Calculated properties

Q: What does PBEsol give for Si: the Si(001) surface with 2 As, 1 P and 1 H added, structure 6b48cc?
A: The energy from the start is 0.57 eV.